reaction of Si(SiH3)3-SiH3 with H2O2/NH3 in water (Si-Si bond oxidation, silicon cluster model), +3 explicit H2O, [preassociated etchant] = 1 M, stepwise oxidation
functional: ωB97M-V/C-PCM//B3LYP-D4
remark: this method missed its lab check
Gibbs energy barrier at 25 °C (largest rise from the reactants or any minimum reached first): 81.6 kJ/mol
log10 of the Eyring rate per bond in s⁻¹ (25 °C, 1 mol/L of preassociated etchant): -1.5

[Cu(C5H7O2)2(H2O)2]⁰(aq), octahedral, doublet, ligand bound by 4 carbonyl O; ligand, in any protonation state: acetylacetonate
functional: ωB97M-V/SMD//B3LYP-D4 with no outer waters
intrinsic atomic orbital charge on Cu: 1.38 e
mean intrinsic atomic orbital charge per acetylacetonate ligand: -0.71 e
mean intrinsic atomic orbital charge per water ligand: 0.03 e
intrinsic atomic orbital charge on the most positive H: 0.415 e
spin population on Cu: 0.73